First-principles data

an O vacancy with added H near the interface of HfO2 on Si(001), 6.5 Å into the amorphous HfO2 from interface 1, the upper (001) face of Si against HfO2; DFT-HSE06 (remark: one site in one model; not checked against measurements); hydrogen binding energy (positive when bound, relative to the free atom) for a charge-conserving reaction at q = +1 3.67 eV; energy gained on binding a free hydrogen atom when the Fermi level lies at the conduction band minimum of silicon 3.67 eV